crystal; system; method; remark; shortest Ru-W bond length between adsorbate and surface [Å]
(benzene)(1,3-cyclohexadiene)ruthenium adsorbed on bare W(110); associative (non-dissociative) adsorption at 0.88 nm⁻²; vdW-DF2; partly dissociated, with a bond stretched by over 18%; 2.68